DFT results

## CoNiSb2 (P-3m1), (01-12) surface
r²SCAN results
work function: 4.8 eV